DFT results

the aqueous half-reaction [Cr(OH)2(H2O)4]⁺ + e⁻ ⇌ [Cr(OH)2(H2O)2] + 2 H2O was studied in r²SCAN-D4/SMD//B3LYP-D4 with 12 explicit outer waters (remark: the method's mean absolute error on like measurements is 0.30 V), where its standard reduction potential vs. SHE equals -1.19 V.